First-principles data

Compound	Symmetry	System	Method	Remark	Result
fluorinated α-Al₂O₃ (0001) surface with an F coverage of 10.2 nm⁻²	-	ligand transfer F* + Hhfac → hfac* + HF, which hands hfac to a top Al atom (originally bonded to 2 O and 2 F), 1.37 nm² surface cell	r²SCAN+rVV10	the starting site has a lower form	difference in zero-point energy between the transition state and the adsorbed state (TS minus adsorbed) -0.12 eV; ZPE correction to E_TS (referenced to separated reactants) -0.07 eV; zero-point energy change upon adsorption prior to reaction 0.05 eV; ΔE_ZPE for the reaction, from isolated reactants to isolated products -0.07 eV
isolated neutral Li–Ir atom pair	-	lowest-energy electronic state found	scalar-relativistic r²SCAN	-	highest occupied molecular orbital energy at a separation of 1.5 Å -5.23 eV; highest occupied molecular orbital energy at a separation of 1.6 Å -5.14 eV; highest occupied molecular orbital energy at a separation of 1.8 Å -4.61 eV; highest occupied molecular orbital energy at a separation of 2 Å -4.20 eV
isolated Co adatom on a pseudomorphic Au monolayer on Ru(0001)	-	-	r²SCAN+rVV10	this method missed its lab check on metal adatoms; the added element's arrangement is assumed	adatom adsorption energy E_ads (gas-phase atom as zero, negative if bound) -2.820 eV
low-cristobalite SiO₂(101) carrying 4.9 surface-bound OCH₃ species per nm²	-	reaction OMe* + SiMe3(NMe2) → NMe2* + SiMe3(OMe) (SiMe3(NMe2) = (dimethylamino)trimethylsilane), 1.63 nm² supercell, gas pressure 10 Pa	transition-state theory on optB88-vdW//r²SCAN+rVV10	not checked against measurements; a lower, reacted state exists	250 °C desorption rate constant of the gaseous product, as log10(k/s⁻¹) 12.9
diffusion of the Si self-interstitial along the (110) twin boundary in MnP-type NiSi	-	-	RPBE	not checked against measurements; the defect's lowest form includes an antisite, and might come apart	energy change on moving the defect from bulk NiSi to the boundary (negative if energetically favourable) -0.51 eV
(110) surface of ZnF₂	-	reaction Zn* + 2 F* + Hacac(g) → Zn vacancy + ZnF(acac)(g) + HF(g) at a top Zn atom (originally bonded to 5 F), 1.65 nm² surface cell	ωB97M-V//r²SCAN+rVV10	r2SCAN+rVV10 missed its lab check on which materials etch	overall reaction energy, normalized per atom removed 3.27 eV
the gas-phase reaction GaH2(tBu) → GaH + isobutane	-	-	transition-state theory on r²SCAN-D4//ωB97M-V	not checked against measurements	log10(k∞/s⁻¹) at 200 °C -9.1; log10(k∞/s⁻¹) at 300 °C -5.3; log10(k∞/s⁻¹) at 400 °C -2.5
gas-phase reaction TaCl5 → TaCl4 + Cl	-	-	a collision-limit estimate on PBE0-D3(BJ) with Lindemann falloff	not checked against measurements	log10(k_max / s⁻¹) at 300 °C in 100 Pa N₂, with k_max an upper bound on the rate constant -14.6
C54 TiSi2	Fddd	Pt on Ti's site next to a vacancy of Ti, in the lowest form on its migration path	RPBE	a rival form or path lies close; not checked against measurements	relaxation volume -5.5 Å^3
bare wurtzite ZnO(10-10)	-	ordered monolayer of the thiol C4H10S (R-SH → RS* + H*, R = butyl, H* on a surface anion), molecules packed at 2.98 per nm², 1 to a cell	r²SCAN+rVV10 on rev-vdW-DF2 geometries	this kind of calculation missed its lab check; such changes were mostly too negative	work function shift relative to the uncoated surface, from the vacuum potential step in the absence of band bending -1.51 eV
boron-doped wurtzite Al₀.₇₅Sc₀.₂₅N (8.33% of cation sites)	-	uniform switching path through layered-hexagonal, (0001) film, ε_biax = -2%, one quasirandom Al₃₂Sc₁₂B₄N₄₈ cell	LDA	the same calculation in r2SCAN+rVV10 missed its lab check; real films switch at far lower fields	intrinsic coercive field from the maximum slope of the switching path, forward 26.8 MV/cm; intrinsic switching field from the maximum slope of the energy path, backward 28.0 MV/cm
Chevrel-phase YMo₆S₈	-	r2SCAN-relaxed structure	r²SCAN with spin–orbit coupling + Boltzmann transport with a constant mean free path	the same calculation in r2SCAN missed its lab check; so anisotropic that a polycrystal's value can lie far from the mean	apparent carrier concentration from the magnitude of the mean Hall coefficient at 295 K 0.369 ×10²² cm⁻³; μ_H(295 K) per nm of mean free path 3.51 cm2/V·s
diamond-cubic Ge	Fd-3m	vacancy of Ge, at the measured lattice, charge -1, spin 1/2, about Cs symmetry, nucleus: Ge with 3 Ge at 2.49 Å, with the most spin	HSE	probably depends on the cell's size; sensitive to the k-mesh; rough, as it's sensitive to the k-mesh; the isotropic part lacks core polarization	isotropic hyperfine coupling A_iso of the ⁷³Ge nucleus -181 MHz; anisotropic ⁷³Ge hyperfine coupling constant b (A∥ = a + 2b) -13.8 MHz
AlN	-	carbon interstitial (Cᵢ), net charge +1, electron spin 1/2, roughly Cs local symmetry	r²SCAN on HSE06 geometries	-	integrated spin density summed over all Al sites 0.16 electrons; integrated spin density summed over all C sites 0.27 electrons; integrated spin density summed over all N sites 0.57 electrons
parallel bilayer of CdI2-type CaCl2 on InSe sliding from AbbA BcA to AbbA CaB stacking	-	stacking written from the bottom layer up, anion sites capitalized, lattice mismatch fully accommodated by strain	optB86b-vdW	not checked against measurements; sensitive to the choice of valence shells	interlayer binding energy (in AbbA CaB stacking) 15.39 meV/Å²; sliding barrier (out of AbbA CaB stacking) 19.80 meV per unit cell; sliding barrier per area (out of AbbA CaB stacking) 1.404 meV/Å²; sliding barrier (out of AbbA BcA stacking) 13.81 meV per unit cell; peak interlayer shear stress (out of AbbA CaB stacking) 298 MPa
zincblende SiGe	-	oxygen interstitial (Oᵢ), ordered alloy, ground-state structure in each charge state	HSE	not checked against measurements	lowest principal elastic dipole moment at charge 0 (positive sign: defect expands the lattice) 2.4 eV; intermediate eigenvalue of the elastic dipole tensor in charge state 0 (positive for lattice expansion) 2.7 eV; largest eigenvalue of the defect force-dipole tensor at charge 0 (positive when the defect expands the lattice) 15.8 eV
a-InGaZnO (In:Ga:Zn = 5:1:6)	-	O vacancy (charge +1; the missing O was bonded to 1 In, 1 Ga and 2 Zn; nearest metals Ga at 1.7 Å, Zn at 1.8 Å, Zn at 2.0 Å, In at 2.6 Å and Zn at 3.3 Å)	r²SCAN	not checked against measurements; a learned potential made the glass; this form is never the stable one in HSE06	second-moment width √M_2 of the full In, Ga and H ESR hyperfine envelope 24.0 mT; standard deviation of the complete electron paramagnetic resonance line shape from hyperfine coupling to all indium, gallium and hydrogen nuclei but the single largest contributor 6.6 mT; participation ratio P of the spin distribution (~160-atom cell, whole cell = 1) 0.083
Cd substituting for Al at the 180° domain wall on (101̄0) in wurtzite AlN	-	zigzag-type IDB*, defect charge state -1, defect coverage of one per 93 Å² of wall	r²SCAN on r²SCAN+rVV10 geometries	not checked against measurements; uncorrected for its images' field, which can attract the wall	E_bind (defect–wall, positive when attractive) 0.050 eV; abs(ΔE) between the two domains 0.000 eV
elementary step CCCC_ads → 2 C2_ads at the Si-terminated tetragonal MoSi₂(112) surface	-	-	r²SCAN+rVV10//rev-vdW-DF2	the same calculation in rev-vdW-DF2 missed its lab check; the saddle has no imaginary mode on a rigid slab; the surface itself rearranges; the barrier may be too low, as DFT didn't follow the whole path	transition-state energy relative to the adsorbed reactant 1.93 eV
InGaZnO₄ (amorphous, quench rate = 270 K/ps)	-	In atom (with a share of the trapped electrons; neighbours O at 2.13 and 2.27 Å; H at 2.34 Å; nearest metal Zn at 2.58 Å; 2.34 Å from the defect) at an O vacancy holding one H (charge -1; as H on metal; the missing O was bonded to 2 In and 2 Zn; nearest metals Zn at 1.7 Å, Zn at 1.9 Å, In at 2.7 Å, In at 2.7 Å and Ga at 3.2 Å)	LAK on r²SCAN geometries	such values missed their lab check, which had only other elements; a learned potential made the glass; metals trap two of the electrons, and in HSE06 such forms are almost never as stable as charge +1; includes a lasting rearrangement of the glass	indium-115 quadrupolar coupling C_Q -573 MHz; quadrupole asymmetry parameter η 0.38
amorphous indium-zinc oxide (5:1 In:Zn)	-	O atom (neighbours In at 2.09 Å (which has 5 O), In at 2.17 Å (6 O), In at 2.22 Å (5 O); 3.27 Å from the defect) at an O vacancy (charge +1; the missing O was bonded to 3 In; nearest metals In at 2.3 Å, In at 2.4 Å, In at 2.8 Å, In at 3.0 Å and In at 3.2 Å)	LAK on r²SCAN geometries	a learned potential made the glass; it may ionize in a larger cell; this form is never the stable one in HSE06	s-orbital spin population in the atom's PAW sphere 0.006 electrons; p-projected spin density integrated over the atomic PAW sphere 0.054 electrons
additional H atom in a-TiN	-	averaged over supercells, no ZPE correction	RPBE on rescaled r²SCAN geometries	not checked against measurements; for H in metallic glasses such barriers are mostly above the measured ones; a learned potential made the glass	permeability activation energy E_Φ per atom referenced to H₂(g) 1.40 eV; activation energy for diffusion 1.87 eV
clean monoclinic ZrO₂(1̄11) slab	-	Cl atom (bonded to 2 Zr of the surface) of reacted SiH2Cl2 (split into ClH2Si (on O and Zr) and Cl (on Zr)), surface coverage 0.75 nm⁻²	HSE06 ΔSCF on r²SCAN+rVV10 geometries	not checked against measurements; other products may be lower	chemical shift ΔE_b of the chlorine 2p3/2 binding energy relative to chlorine bonded to silicon in SiH₂Cl₂ vapour -3.11 eV
tetragonal NbP	I4₁md	free-standing 0.61 nm diameter [100] nanowire, 6 atoms per unit cell, composition Nb₃P₃	r²SCAN	not checked against measurements	E − E_bulk per atom at 0 K 1.195 eV per atom; surface excess energy based on nominal area at 0 K 1.80 J/m2
a parallel bilayer of WS2 sliding from AbA BcB to AbA CaC stacking	-	at +1% biaxial strain, sites lettered from the bottom, anions in capitals	optB86b-vdW	the same calculation in r2SCAN+rVV10 missed its lab check; sensitive to the choice of valence shells	shear domain-wall width w from the Frenkel-Kontorova (FK) model 4.16 nm
dipolar dissociation (DD) channel e⁻ + TaOCl → O⁻ + [TaCl]⁺ + e⁻ (gas phase)	-	-	CCSD(T)//ωB97X-D3(BJ)	not checked against measurements; a ground state's spin is unsure; lacks the spin-orbit correction	thermodynamic threshold energy at 0 K 14.02 eV
4H-SiC	P6₃mc	gold atom occupying a carbon lattice site (Au(C)), at the 2b Wyckoff position with 4 Si nearest neighbours, average distance 1.88 Å	HSE	-	Au–Si nearest-neighbour bond length for charge +3 2.31 Å; gold displacement from the lattice site in the +3 charge state 0.01 Å; Au–Si nearest-neighbour bond length for charge +2 2.28 Å; gold displacement from the lattice site in the +2 charge state 0.13 Å; Au–Si nearest-neighbour bond length for charge +1 2.24 Å; gold displacement from the lattice site in the +1 charge state 0.19 Å
NiSi2	Fm-3m	interstitial Ni	RPBE + transition-state theory with r²SCAN vibrations	the same calculation in r2SCAN missed its lab check on diffusion in compounds; an unusually small prefactor, for which the harmonic approximation is untested	log10 of the defect diffusion coefficient in cm²/s at 300 °C -14.9
a-InGaZnO (In:Ga:Zn = 1:4:1)	-	Zn atom (bonded to 5 O; 3.77 Å from the defect) at interstitial H (charge -1; as H on metal; nearest metals Ga at 1.6 Å, Zn at 2.5 Å, Ga at 2.7 Å, In at 2.9 Å and In at 3.3 Å)	HSE06 on r²SCAN geometries	such values missed their lab check; a learned potential made the glass; usually not the lowest form at this charge	⁶⁷Zn NMR quadrupolar coupling parameter C_Q 24.8 MHz
a-InGaZnO (In:Ga:Zn = 1:1:2)	-	O atom (neighbours Ga at 1.80 Å (which has 4 O), Zn at 1.96 Å (4 O), Zn at 1.96 Å (4 O)), quenched structure 2, no defects, broadening of 1 eV, energy axis shifted so the ZnO peak matches experiment	r²SCAN with half a core hole	such values missed their lab check; a learned potential made the glass	O K-edge XANES onset energy at σ = 0.25 Mb 532.13 eV; E_centroid (O K-edge XAS, 528–548 eV) 538.89 eV; energy of the 1st of 3 peaks in the oxygen K-edge X-ray absorption spectrum 537.2 eV; O K-edge photoabsorption peak location (no. 2 of 3) 540.7 eV; oxygen K-edge NEXAFS peak position (3rd peak out of 3) 542.7 eV
amorphous In-Ga-Zn oxide (In:Ga:Zn = 1:3:2)	-	Zn atom (bonded to 4 O; 3.65 Å from the defect) at interstitial H (charge +1; as a hydroxyl; nearest metals Zn at 2.2 Å, Zn at 2.4 Å, Ga at 2.4 Å, Zn at 2.5 Å and Zn at 2.5 Å)	HSE06 on r²SCAN geometries	such values missed their lab check; a learned potential made the glass	⁶⁷Zn NMR quadrupolar coupling parameter C_Q 21.4 MHz
aqueous equilibrium [Bi(NH3)(H2O)7]³⁺ ⇌ [Bi(NH3)(OH)(H2O)5]²⁺ + H2O + H⁺	-	-	ωB97M-V/SMD//B3LYP-D4 with no outer waters and a literature proton hydration energy	this method missed its lab check; the method's mean absolute error on like measurements is 4.1 log units	dissociation constant (pKa, 25 °C) -3.0; standard Gibbs free energy of reaction at 25 °C -17.1 kJ mol⁻¹